crystal & case & theory & remark & overall activation energy, largest rise from any state to a later one, with desorption included [eV] \\
\hline
2×1-reconstructed Ge(100) with each dimer atom terminated by one H & reaction Ge-H* + Hf(NEtMe)4 → Ge-NEtMe* + HfH(NEtMe)3 (ligand's swap with surface hydrogen), 1.28 nm² simulation cell & ωB97M-V//r2SCAN+rVV10 & not checked against measurements & 1.73 \\